Relaxed structures from a DFT study of B on C's site next to O on C's site in C (Fd-3m)

They can include metastable forms and reference structures, such as a clean host or a free molecule. Learned potentials proposed many of the starting structures, and made any amorphous part.

A periodic cell (BC254O, net moment 1 μB), relaxed in DD-r2SCAN (17.3% exact exchange):
256
Lattice="-7.0913 7.0913 7.0913 7.0913 -7.0913 7.0913 7.0913 7.0913 -7.0913" pbc="T T T"
C 6.206 6.205 -6.205
C 5.319 7.091 -5.318
C 6.206 4.431 -4.433
C 4.433 6.205 -4.433
C 4.431 9.75 -4.431
C 5.319 5.317 -3.547
C 3.547 7.093 -3.546
C 5.318 8.863 -3.544
C 2.66 2.659 -2.658
C 4.433 4.428 -2.664
C 7.98 4.432 -2.661
C 2.662 6.206 -2.663
C 6.206 6.204 -2.66
C 4.432 7.977 -2.66
C 3.546 1.772 -1.772
C 10.633 1.767 -1.766
C 1.778 3.546 -1.77
C 5.32 3.543 -1.775
C 8.873 3.55 -1.78
C 3.547 5.311 -1.781
C 7.092 5.318 -1.774
C 5.317 7.089 -1.774
C 3.542 8.862 -1.775
C 2.659 0.887 -0.885
C 6.206 0.887 -0.887
C 9.744 0.89 -0.882
C 0.897 2.659 -0.875
C 4.433 2.658 -0.887
C 7.983 2.658 -0.891
C 2.661 4.428 -0.888
C 6.206 4.428 -0.89
C 0.885 6.205 -0.886
C 4.43 6.189 -0.901
C 2.652 7.97 -0.898
C 6.201 7.977 -0.882
C 4.429 9.748 -0.883
C 2.658 11.52 -0.882
C -0.001 0.001 0
C 3.546 0.001 0.002
C 7.092 0.003 0
C 10.636 0.002 0
C 1.778 1.774 0.007
C 5.32 1.774 -0.001
C 8.862 1.773 0.002
C 0.002 3.546 0.007
C 3.547 3.544 0.001
C 7.094 3.546 -0.004
C 1.769 5.311 -0.002
C 5.319 5.311 -0.006
C 3.541 7.062 -0.027
C 7.089 7.091 0
C 1.746 8.859 -0.025
C 5.303 8.861 0.008
C 3.544 10.625 0.007
C 2.658 -0.884 0.887
C 6.207 -0.88 0.889
C 9.751 -0.884 0.887
C 0.886 0.887 0.888
C 4.432 0.889 0.887
C 7.977 0.89 0.888
C 11.524 0.887 0.887
C -0.887 2.659 0.889
C 2.661 2.658 0.89
C 6.206 2.66 0.885
C 9.75 2.661 0.888
C 0.883 4.428 0.89
C 4.432 4.429 0.885
C 7.977 4.433 0.886
C -0.892 6.206 0.891
C 2.652 6.19 0.88
C 6.2 6.199 0.88
C 4.414 7.947 0.865
C 0.873 7.97 0.881
C 2.639 9.726 0.868
C 0.889 11.52 0.887
C 3.383 8.689 1.612
C 3.547 -1.765 1.776
C 7.105 -1.755 1.776
C 10.638 -1.772 1.773
C 1.773 0.001 1.774
C 5.32 0.006 1.774
C 8.867 0.006 1.773
C -0.001 1.772 1.775
C 3.546 1.775 1.775
C 7.091 1.776 1.773
C 10.637 1.774 1.773
C -1.776 3.544 1.775
C 1.772 3.544 1.776
C 5.319 3.546 1.772
C 8.864 3.547 1.773
C -0.01 5.311 1.776
C 3.543 5.314 1.772
C 7.089 5.319 1.771
C -1.775 7.093 1.776
C 1.744 7.062 1.769
C 5.315 7.083 1.762
C -0.003 8.862 1.771
C -1.773 10.637 1.773
C 1.778 10.625 1.773
C 0.002 12.408 1.773
C 2.636 7.947 2.643
C 9.753 -2.658 2.659
C 6.233 -2.627 2.672
C 0.889 -0.887 2.659
C 4.434 -0.876 2.663
C 7.986 -0.876 2.661
C -0.886 0.886 2.66
C 2.658 0.889 2.661
C 6.205 0.891 2.66
C 9.752 0.889 2.659
C 0.884 2.658 2.662
C 4.431 2.66 2.66
C 7.977 2.662 2.659
C -0.892 4.428 2.662
C 2.656 4.429 2.661
C 6.203 4.434 2.659
C -2.661 6.205 2.662
C 0.871 6.189 2.659
C 4.429 6.204 2.657
C -0.889 7.977 2.661
C -2.66 9.75 2.66
C 0.888 9.748 2.658
C 1.775 -1.772 3.549
C 8.872 -1.766 3.547
C 0.001 -0.001 3.547
C 3.545 0.006 3.548
C 7.093 0.007 3.546
C 1.77 1.774 3.548
C 5.316 1.776 3.545
C 8.864 1.775 3.545
C -3.547 3.546 3.547
C -0.004 3.543 3.549
C 3.543 3.546 3.547
C 7.089 3.548 3.545
C -1.776 5.317 3.548
C 1.765 5.311 3.547
C 5.316 5.32 3.544
C -3.547 7.091 3.548
C -0.003 7.089 3.546
C 3.533 7.083 3.544
C -1.773 8.863 3.546
C 1.779 8.861 3.532
C -3.545 10.635 3.544
C 0.002 10.635 3.544
C 3.56 -3.48 3.585
C 7.11 -3.532 3.562
C 5.326 -1.752 3.555
C 7.99 -2.648 4.435
C 2.66 -0.88 4.436
C 6.21 -0.875 4.438
C 0.884 0.887 4.435
C 4.431 0.891 4.434
C 7.976 0.889 4.43
C -0.889 2.658 4.435
C 2.656 2.66 4.435
C 6.2 2.662 4.429
C 9.749 2.66 4.432
C -2.661 4.431 4.435
C 0.881 4.428 4.435
C 4.43 4.434 4.432
C 7.976 4.435 4.432
C -4.434 6.205 4.434
C -0.889 6.204 4.435
C 2.651 6.199 4.428
C 6.2 6.21 4.429
C -2.66 7.977 4.434
C 0.889 7.977 4.43
C 4.397 7.972 4.439
C -0.885 9.749 4.431
C 2.68 9.744 4.42
C 6.244 -4.399 4.473
C 4.443 -2.627 4.462
C 7.106 -5.307 5.335
C 5.333 -3.532 5.339
C 3.547 -1.755 5.334
C 7.094 -1.768 5.323
C 1.771 0.003 5.32
C 5.317 0.007 5.322
C 8.861 -0.002 5.313
C -0.005 1.773 5.323
C 3.544 1.776 5.32
C 7.083 1.775 5.312
C -1.776 3.544 5.322
C 1.768 3.546 5.323
C 5.316 3.548 5.318
C 8.861 3.545 5.318
C -3.547 5.317 5.322
C -0.003 5.318 5.321
C 3.542 5.319 5.318
C 7.088 5.322 5.317
C -5.32 7.092 5.319
C -1.773 7.091 5.321
C 1.771 7.091 5.318
C 5.31 7.094 5.316
C 0.003 8.864 5.315
C 6.205 -6.201 6.204
C 4.434 -4.429 6.208
C 2.662 -2.656 6.208
C 6.206 -2.648 6.219
C 0.885 -0.886 6.205
C 4.432 -0.876 6.215
C 2.659 0.89 6.206
C 6.201 0.889 6.205
C 0.88 2.658 6.212
C 4.43 2.662 6.206
C 7.964 2.658 6.193
C -0.89 4.432 6.209
C 2.657 4.433 6.206
C 6.203 4.435 6.205
C -2.661 6.204 6.209
C 0.885 6.206 6.206
C 4.431 6.205 6.206
C 5.319 -5.318 7.093
C 3.546 -3.545 7.094
C 1.772 -1.771 7.093
C 5.318 -1.766 7.1
C 3.544 0.006 7.096
C 7.084 -0.002 7.09
C 1.773 1.773 7.091
C 5.316 1.775 7.093
C -0.009 3.55 7.101
C 3.544 3.547 7.092
C 7.089 3.545 7.09
C -5.319 5.318 7.093
C -1.771 5.32 7.096
C 1.773 5.32 7.092
C 5.317 5.319 7.092
C 4.43 -2.658 7.981
C 2.658 -0.884 7.98
C 0.889 0.89 7.973
C 4.43 0.889 7.981
C -0.9 2.652 8
C 2.659 2.661 7.979
C 6.203 2.66 7.978
C -2.664 4.434 7.99
C 0.888 4.436 7.982
C 4.432 4.433 7.978
C 3.544 -1.772 8.867
C 1.771 0.002 8.865
C 0.005 1.767 8.862
C 3.545 1.774 8.866
C 1.774 3.547 8.866
C -1.736 3.611 8.88
C -0.882 0.881 9.718
C -4.422 4.434 9.747
C 2.658 -2.659 9.752
C 0.886 -0.886 9.752
C 2.658 0.887 9.752
C 0.888 2.662 9.754
O -2.54 2.868 9.871
C 1.772 -1.772 10.637
C -0.004 0.003 10.63
C 1.773 1.774 10.639
B -1.733 1.779 10.678
C 0.884 0.89 11.525
C 0.885 -0.885 13.296

A periodic cell (BC254O, charge -1), relaxed in DD-r2SCAN (17.3% exact exchange):
256
Lattice="-7.0913 7.0913 7.0913 7.0913 -7.0913 7.0913 7.0913 7.0913 -7.0913" pbc="T T T"
C 7.088 5.321 -5.319
C 6.202 4.433 -4.433
C 9.732 4.441 -4.412
C 4.433 6.207 -4.434
C 7.965 6.216 -4.43
C 7.086 3.546 -3.545
C 5.317 5.319 -3.547
C 8.84 5.338 -3.545
C 3.548 7.094 -3.546
C 3.546 10.635 -3.544
C 10.477 3.693 -3.386
C 2.663 2.658 -2.658
C 6.202 2.658 -2.658
C 4.432 4.429 -2.662
C 7.965 4.436 -2.654
C 2.663 6.207 -2.662
C 6.201 6.208 -2.659
C 4.432 7.979 -2.66
C 2.658 9.75 -2.658
C 9.727 2.671 -2.641
C 3.547 1.77 -1.77
C 7.086 1.772 -1.77
C 10.626 1.777 -1.775
C 1.78 3.547 -1.77
C 5.317 3.543 -1.773
C 8.836 3.545 -1.75
C 3.547 5.313 -1.779
C 7.085 5.32 -1.771
C 5.317 7.091 -1.774
C 3.544 8.863 -1.773
C 1.771 10.635 -1.772
C 2.661 0.883 -0.883
C 6.203 0.885 -0.884
C 9.744 0.894 -0.885
C 0.898 2.658 -0.878
C 4.432 2.657 -0.885
C 7.962 2.661 -0.873
C 2.661 4.429 -0.887
C 6.2 4.43 -0.886
C 9.744 4.436 -0.877
C 4.43 6.192 -0.898
C 2.654 7.973 -0.894
C 6.204 7.977 -0.885
C 4.433 9.747 -0.882
C 2.661 11.517 -0.878
C 3.546 -0.005 0.005
C 7.091 0 0.001
C 10.636 0.005 -0.004
C 1.778 1.773 0.006
C 5.317 1.771 0.003
C 8.858 1.774 0.004
C 0 3.546 0.002
C 3.546 3.544 0.002
C 7.083 3.544 0.007
C 1.77 5.314 -0.001
C 5.317 5.313 -0.005
C 3.546 7.069 -0.022
C 1.748 8.864 -0.02
C 3.549 10.623 0.013
C 1.773 12.406 0.004
C 2.661 -0.894 0.893
C 6.21 -0.886 0.889
C 9.754 -0.882 0.884
C 13.295 -0.884 0.883
C 0.887 0.886 0.886
C 4.432 0.884 0.889
C 7.976 0.888 0.889
C 11.523 0.889 0.883
C 2.662 2.658 0.89
C 6.2 2.659 0.891
C 9.749 2.66 0.887
C 0.883 4.429 0.887
C 4.431 4.431 0.887
C 7.975 4.432 0.89
C 2.653 6.196 0.883
C 6.201 6.199 0.88
C 0.873 7.973 0.883
C 4.417 7.956 0.871
C 2.64 9.731 0.878
C 0.886 11.521 0.89
C 3.386 8.704 1.626
C 3.549 -1.786 1.788
C 7.111 -1.759 1.774
C 10.639 -1.77 1.771
C 1.771 -0.001 1.775
C 5.318 -0.002 1.775
C 8.869 0.005 1.773
C 12.409 0.003 1.77
C -0.001 1.773 1.772
C 3.546 1.772 1.775
C 7.089 1.773 1.775
C 10.637 1.775 1.772
C 1.772 3.545 1.774
C 5.316 3.546 1.775
C 8.864 3.545 1.774
C -0.009 5.312 1.775
C 3.544 5.318 1.772
C 7.092 5.317 1.773
C -1.774 7.092 1.776
C 1.745 7.069 1.774
C 5.325 7.086 1.765
C -0.005 8.864 1.773
C 1.772 10.63 1.78
C 2.635 7.96 2.647
C 9.756 -2.657 2.658
C 6.245 -2.638 2.66
C 4.433 -0.89 2.663
C 7.989 -0.878 2.659
C -0.89 0.89 2.659
C 2.658 0.886 2.66
C 6.204 0.886 2.66
C 9.753 0.89 2.658
C -2.66 2.659 2.66
C 0.885 2.659 2.659
C 4.431 2.659 2.66
C 7.977 2.66 2.66
C -0.891 4.428 2.66
C 2.657 4.432 2.659
C 6.204 4.434 2.66
C -2.66 6.204 2.662
C 0.871 6.192 2.658
C 4.431 6.209 2.657
C -0.89 7.977 2.661
C 0.882 9.749 2.661
C -2.659 9.751 2.659
C 5.317 -1.776 3.545
C 8.874 -1.766 3.546
C -0.007 0.007 3.545
C 3.544 0.001 3.547
C 7.091 0.001 3.545
C -1.775 1.774 3.545
C 1.772 1.773 3.545
C 5.317 1.773 3.545
C 8.863 1.774 3.546
C -0.002 3.544 3.546
C 3.546 3.547 3.544
C 7.09 3.547 3.546
C -1.775 5.316 3.548
C 1.767 5.315 3.545
C 5.317 5.323 3.543
C -3.545 7.089 3.548
C -0.005 7.089 3.547
C 3.535 7.094 3.542
C -1.774 8.863 3.547
C 1.768 8.867 3.543
C -3.543 10.636 3.545
C 7.118 -3.532 3.558
C 7.994 -2.649 4.433
C 2.654 -0.878 4.437
C 6.204 -0.888 4.433
C 0.884 0.889 4.432
C 4.432 0.887 4.431
C 7.975 0.887 4.43
C -0.887 2.659 4.433
C 2.662 2.66 4.429
C 6.201 2.66 4.429
C -2.659 4.43 4.435
C 0.885 4.43 4.431
C 4.432 4.436 4.43
C 7.978 4.433 4.433
C -4.43 6.202 4.436
C -0.888 6.203 4.434
C 2.653 6.204 4.425
C 6.205 6.213 4.425
C -2.659 7.975 4.435
C 0.883 7.979 4.431
C 4.401 7.994 4.416
C 6.248 -4.4 4.463
C 4.417 -2.643 4.454
C 7.106 -5.305 5.328
C 5.325 -3.537 5.324
C 3.546 -1.75 5.342
C 7.093 -1.771 5.32
C 1.771 0.004 5.32
C 5.317 0.002 5.32
C 8.862 -0.001 5.314
C 0 1.774 5.318
C 3.548 1.774 5.316
C 7.084 1.774 5.312
C -1.773 3.544 5.321
C 1.777 3.546 5.313
C 5.317 3.549 5.316
C -3.545 5.314 5.324
C 0 5.318 5.319
C 3.545 5.323 5.314
C 7.089 5.323 5.316
C -5.317 7.091 5.319
C -1.774 7.087 5.323
C 1.77 7.093 5.317
C 5.31 7.107 5.303
C 6.205 -6.198 6.198
C 4.431 -4.429 6.201
C 6.201 -2.652 6.211
C 0.885 -0.885 6.205
C 4.43 -0.874 6.218
C 7.976 -0.886 6.204
C 2.663 0.89 6.203
C 6.201 0.887 6.203
C 0.897 2.66 6.197
C 4.433 2.662 6.203
C 7.965 2.658 6.194
C -0.882 4.43 6.205
C 2.663 4.435 6.201
C 6.204 4.436 6.203
C -6.205 6.205 6.205
C -2.658 6.198 6.212
C 0.887 6.206 6.204
C 4.433 6.212 6.198
C 7.089 -7.089 7.088
C 5.317 -5.316 7.087
C 3.544 -3.545 7.092
C 1.77 -1.771 7.096
C 5.317 -1.768 7.097
C 0.002 -0.001 7.09
C 3.547 0.007 7.097
C 7.085 -0.001 7.09
C -1.774 1.774 7.095
C 1.783 1.773 7.085
C 5.317 1.775 7.091
C 0.02 3.545 7.078
C 3.548 3.548 7.089
C 7.088 3.547 7.09
C -1.769 5.31 7.1
C 1.778 5.322 7.089
C 5.317 5.323 7.087
C 6.204 -4.432 7.976
C 4.431 -2.659 7.979
C 2.661 -0.886 7.981
C 6.2 -0.887 7.981
C 0.903 0.886 7.968
C 4.432 0.89 7.981
C -0.847 2.659 7.957
C 2.664 2.661 7.976
C 6.202 2.66 7.977
C -2.649 4.413 7.997
C 0.898 4.436 7.975
C 4.433 4.435 7.975
C 5.316 -3.548 8.865
C 3.546 -1.774 8.866
C 1.78 -0.003 8.864
C 0.027 1.761 8.851
C 3.548 1.774 8.866
C 1.781 3.547 8.863
C 5.317 3.547 8.863
C -1.677 3.557 8.853
C -0.843 0.856 9.719
O -2.351 2.722 9.688
C 2.662 -2.662 9.753
C 0.898 -0.895 9.753
C 2.663 0.886 9.752
C 0.898 2.66 9.75
C 1.778 -1.778 10.637
C 0.015 -0.009 10.624
B -1.707 1.794 10.616
C 1.778 1.772 10.638
C 0.89 0.887 11.523

A periodic cell (BC254O, charge +1), relaxed in r2SCAN:
256
Lattice="-7.1195 7.1195 7.1195 7.1195 -7.1195 7.1195 7.1195 7.1195 -7.1195" pbc="T T T"
C 6.228 6.229 -6.229
C 7.117 5.34 -5.338
C 5.339 7.119 -5.339
C 6.227 4.45 -4.449
C 4.449 6.23 -4.449
C 3.559 3.559 -3.559
C 7.115 3.56 -3.558
C 5.338 5.34 -3.559
C 3.56 7.12 -3.56
C 2.67 2.67 -2.669
C 6.227 2.669 -2.669
C 4.449 4.449 -2.669
C 8.004 4.451 -2.668
C 2.671 6.231 -2.67
C 6.228 6.23 -2.669
C 4.449 8.009 -2.671
C 3.559 1.78 -1.779
C 7.118 1.78 -1.78
C 10.673 1.771 -1.767
C 1.781 3.56 -1.779
C 5.338 3.559 -1.78
C 8.892 3.567 -1.774
C 3.558 5.34 -1.78
C 7.116 5.341 -1.778
C 5.338 7.12 -1.78
C 3.558 8.899 -1.782
C 2.669 0.89 -0.889
C 6.228 0.891 -0.89
C 9.781 0.891 -0.881
C 0.894 2.669 -0.884
C 4.448 2.669 -0.89
C 8.007 2.668 -0.888
C 2.67 4.449 -0.889
C 6.227 4.447 -0.891
C 0.889 6.23 -0.889
C 4.451 6.228 -0.891
C 2.667 8.008 -0.894
C -0.001 0 0.001
C 3.559 0.001 0.001
C 7.119 0.003 -0.001
C 10.678 -0.001 0.003
C 1.782 1.78 0.003
C 5.339 1.781 0
C 8.895 1.779 0.005
C 0 3.56 0.003
C 3.559 3.559 0.001
C 7.118 3.56 0.001
C 1.778 5.337 -0.001
C 5.339 5.335 -0.003
C 3.551 7.114 -0.005
C 1.77 8.892 -0.008
C 2.668 -0.889 0.889
C 6.23 -0.885 0.889
C 9.789 -0.89 0.892
C 0.889 0.89 0.89
C 4.449 0.891 0.89
C 8.007 0.891 0.893
C 11.568 0.89 0.891
C -0.891 2.67 0.891
C 2.67 2.669 0.892
C 6.228 2.669 0.891
C 9.787 2.67 0.892
C 0.889 4.449 0.892
C 4.449 4.448 0.89
C 8.008 4.449 0.891
C -0.892 6.231 0.893
C 2.668 6.225 0.89
C 6.228 6.222 0.883
C 0.884 8.008 0.889
C 4.458 8.005 0.889
C 2.663 9.792 0.885
C 0.888 11.57 0.889
C 3.496 8.842 1.718
C 3.561 -1.774 1.783
C 7.124 -1.774 1.773
C 10.679 -1.78 1.781
C 1.779 0.001 1.781
C 5.339 0.003 1.78
C 8.898 0 1.78
C -0.001 1.78 1.781
C 3.559 1.781 1.781
C 7.118 1.78 1.781
C 10.678 1.779 1.781
C -1.781 3.559 1.781
C 1.779 3.559 1.781
C 5.339 3.559 1.781
C 8.899 3.559 1.781
C -0.002 5.34 1.78
C 3.559 5.337 1.781
C 7.119 5.337 1.78
C -1.782 7.12 1.781
C 1.773 7.114 1.773
C 5.347 7.107 1.775
C -0.004 8.899 1.78
C -1.782 10.678 1.781
C 1.773 10.677 1.783
C 2.663 -2.664 2.667
C 6.233 -2.669 2.679
C 9.79 -2.669 2.671
C 0.887 -0.888 2.669
C 4.449 -0.885 2.671
C 8.01 -0.889 2.672
C -0.891 0.89 2.67
C 2.668 0.891 2.67
C 6.228 0.891 2.671
C 9.788 0.89 2.671
C -2.671 2.669 2.67
C 0.889 2.669 2.67
C 4.449 2.67 2.671
C 8.008 2.67 2.671
C -0.891 4.449 2.671
C 2.668 4.448 2.671
C 6.229 4.449 2.67
C -2.671 6.23 2.671
C 0.887 6.228 2.672
C 4.449 6.226 2.671
C -0.893 8.009 2.671
C 2.667 8.005 2.679
C -2.671 9.789 2.671
C 0.884 9.789 2.671
C 7.131 -3.555 3.569
C 3.496 -3.497 3.618
C 1.77 -1.772 3.567
C 5.336 -1.775 3.558
C 8.903 -1.777 3.561
C -0.002 0.001 3.561
C 3.558 0.003 3.561
C 7.118 0 3.56
C -1.781 1.78 3.56
C 1.778 1.781 3.561
C 5.339 1.78 3.56
C 8.898 1.78 3.56
C -3.56 3.559 3.559
C -0.002 3.559 3.56
C 3.559 3.559 3.561
C 7.119 3.559 3.56
C -1.781 5.34 3.56
C 1.776 5.335 3.561
C 5.339 5.338 3.561
C -3.561 7.119 3.561
C -0.002 7.12 3.56
C 3.553 7.107 3.569
C -1.782 8.899 3.56
C 1.774 8.901 3.558
C 8.016 -2.662 4.449
C 8.008 0.89 4.45
C -0.891 2.669 4.449
C 9.788 2.67 4.449
C -2.671 4.45 4.449
C 0.887 4.447 4.449
C 8.009 4.45 4.45
C -4.451 6.229 4.45
C -0.891 6.23 4.45
C 2.661 6.222 4.449
C 6.228 6.229 4.45
C 6.248 -4.418 4.47
C 4.458 -2.669 4.454
C 2.667 -0.885 4.452
C 6.23 -0.889 4.452
C 0.888 0.891 4.45
C 4.449 0.891 4.45
C 2.669 2.669 4.45
C 6.228 2.67 4.45
C 4.449 4.449 4.451
C -2.671 8.009 4.45
C 0.888 8.008 4.452
C 4.417 7.989 4.47
C 2.668 9.78 4.454
C 7.125 -5.334 5.347
C 3.551 -1.774 5.346
C 7.12 -1.778 5.341
C 1.778 0.003 5.341
C 5.338 0 5.339
C 8.897 -0.001 5.338
C -0.002 1.78 5.34
C 3.56 1.78 5.339
C 7.117 1.779 5.339
C -1.78 3.56 5.337
C 1.779 3.56 5.34
C 5.339 3.559 5.34
C 8.898 3.559 5.339
C -3.56 5.34 5.339
C 0 5.341 5.338
C 3.558 5.337 5.341
C 7.118 5.339 5.34
C -5.341 7.12 5.34
C -1.78 7.121 5.339
C 1.777 7.118 5.341
C 5.333 7.112 5.347
C 5.347 -3.555 5.352
C 6.228 -6.229 6.23
C 4.449 -4.45 6.233
C 2.668 -2.669 6.234
C 6.228 -2.662 6.238
C 0.889 -0.89 6.229
C 4.451 -0.889 6.232
C -0.89 0.888 6.229
C 2.671 0.891 6.228
C 6.228 0.89 6.23
C -2.671 2.669 6.225
C 0.89 2.668 6.229
C 4.449 2.67 6.23
C 8.006 2.671 6.228
C 2.669 4.449 6.23
C 6.228 4.45 6.23
C -4.452 4.451 6.229
C -0.889 4.451 6.225
C -2.672 6.232 6.228
C 0.888 6.23 6.23
C 4.449 6.224 6.235
C 5.339 -5.34 7.121
C 3.559 -3.56 7.122
C 1.778 -1.779 7.122
C 5.339 -1.777 7.125
C 0 -0.001 7.118
C 3.558 0 7.12
C 7.116 -0.001 7.119
C -1.783 1.782 7.116
C 1.783 1.779 7.117
C 5.338 1.78 7.12
C -3.558 3.557 7.114
C 0.005 3.567 7.114
C 3.559 3.559 7.12
C 7.117 3.559 7.12
C -5.341 5.34 7.12
C -1.774 5.348 7.112
C 1.781 5.341 7.119
C 5.338 5.337 7.123
C 4.449 -2.669 8.012
C 2.67 -0.89 8.01
C 0.897 0.891 8.002
C 4.449 0.89 8.01
C -0.887 2.661 8.009
C 2.671 2.67 8.009
C 6.227 2.67 8.01
C 4.449 4.448 8.011
C -2.674 4.455 8.004
C 0.893 4.451 8.009
C -1.723 3.622 8.838
C 3.559 -1.78 8.901
C 1.781 -0.001 8.899
C 0.011 1.771 8.895
C 3.559 1.779 8.9
C 1.781 3.559 8.9
C 2.67 -2.671 9.79
C 0.894 -0.895 9.79
C -0.871 0.87 9.758
C 2.67 0.89 9.79
O -2.696 2.695 9.765
C 0.892 2.669 9.79
C 1.782 -1.783 10.679
C 0.006 -0.007 10.674
B -1.727 1.726 10.734
C 1.78 1.779 10.68
C 0.889 0.89 11.569
C 0.888 -0.889 13.349
